DFT results

compound	system	theory	remark	height of the L valley above the bottom of the conduction band in the pure host [eV]	doping-induced change in the conduction valley offset E_L − E_c [eV]
GaAs (F-43m) with Sc on 1.56% of the Ga sites (3.4×10²⁰ cm⁻³)	periodic array of neutral dopants, at the undoped r2SCAN lattice, no spin-orbit coupling	TASK on r2SCAN geometries	not checked against measurements	0.338	-0.010
Be-doped SiGe (F-43m, 7.3×10²⁰ cm⁻³, 3.12% of Si sites substituted)	long-range-ordered alloy, regularly spaced neutral dopants, constrained to the pristine r2SCAN cell, no SO coupling	r2SCAN	not checked against measurements	0.421	0.012
Mn-doped SiGe (F-43m, 3.7×10²⁰ cm⁻³, 1.56% of Si sites substituted)	long-range-ordered alloy, regularly spaced neutral dopants, constrained to the pristine r2SCAN cell, no SO coupling	r2SCAN	not checked against measurements; its carriers are neither clearly free nor bound	0.421	0.001